First-principles data

inward diffusion of N at the Si-terminated C49-TiSi2(021) surface, axes a < c < b, the most weakly bound atom of an adsorbed layer of 4.9 N atoms/nm² (4 per cell), with the others left on the surface, from its most stable site on the surface to that up to 2.37 Å deep
functional: RPBE on rescaled rev-vdW-DF2 geometries
remark: not checked against measurements; the real surface would probably be partly covered by its own adatoms
overall energy barrier without zero-point correction: 1.40 eV

(110) ZnF2 with one additional ZnF2 unit, ligand transfer F* + SiHCl(CH3)2 → Cl* + SiHF(CH3)2, which hands Cl to the added Zn atom (originally bonded to 5 F), in-plane supercell area: 1.65 nm2
functional: r2SCAN+rVV10
remark: this method missed its lab check on barriers; a more strongly bound state lies off this path; the product has a lower form
max_(i<j) (Ej − Ei) along the reaction path, including desorption: 1.14 eV